{"compound": "saddle-point geometry for F migrating into the Si-terminated tetragonal MoSi2(112) surface", "system": "the most weakly bound atom of an adsorbed layer of 9.7 F atoms/nm² (8 per cell), with the others left on the surface, between its most stable site up to 2.15 Å deep and that 2.15 to 4.3 Å deep", "method": "rev-vdW-DF2", "remark": "a whole plane shifted sideways, so it may depend on the slab's size", "height of the fluorine atom over the uppermost atoms of the pristine surface [Å]": -3.33, "shortest F–Si distance [Å]": 1.75, "shortest F–Mo distance [Å]": 2.04, "nearest-neighbor F–F distance between this atom and the rest of the layer [Å]": 4.51, "net Bader charge of F [e]": -0.95}